Formula & Symmetry & Case & Theory & Remark & Result \\
\hline
Ta2Ca3O8 & I4_1/a & - & the study of doping limits (r²SCAN, against HSE06's band edges) & - & n-type dopability limit below the conduction-band minimum (CBM) 0.73 eV; p-type Fermi level limit above Ev 2.09 eV \\
NbMn2S6 & C2/m & - & r²SCAN & the magnetic order is undecided & net magnetization 0.6 μ_B/atom \\
Al4CdSb4S & R3m & - & HSE06+D3 & - & ΔEf -0.3 eV per atom \\
AuK5P2 & P6_3/mmc & - & r²SCAN+rVV10 & - & D_calc 2.99 g/cm^3; decomposition energy (negative if stable) -20 meV per atom; crystal binding energy relative to isolated atoms 2.43 eV per atom \\
CaNi4Sn2 & I4/mcm & - & r²SCAN+rVV10 & - & particle elongation (Gibbs–Wulff construction) 1.19; equilibrium morphology flatness 1; surface area fraction of the dominant form on the equilibrium crystal shape 33.8 %; Wulff-shape surface energy Σγ_hkl A_hkl/ΣA_hkl 1.53 J m⁻²; formation energy of a 5 nm nanoparticle -0.138 eV per atom; sphericity of the equilibrium crystal shape 0.96 \\
Sc5Si2Sb2 & Cmce & - & r²SCAN & - & D_calc 4.50 g/cm^3; decomposition energy (negative if stable) -27 meV per atom; crystal binding energy relative to isolated atoms 4.82 eV per atom; density of states at the Fermi energy 0.72 per eV per atom \\
Cu3SiO4 & I-42m & (101) slab & r²SCAN+U+rVV10 & - & VBM depth below vacuum 5.7 eV \\
L21 GaTaCo2 & - & (331) slab & r²SCAN+rVV10 & - & work function φ 4.6 eV \\